When the reaction Pt(CH3)(Cp)* → Pt(CH3)* + (Cp)* on Pt(111) is calculated with rev-vdW-DF2 (remark: the saddle has no imaginary mode on a rigid slab), the Pt-C distance in the transition state (breaking bond) is 3.06 Å, the net Bader charge on the adsorbate in the transition state is 0.10 e and the zero-point correction to the forward barrier is -0.04 eV.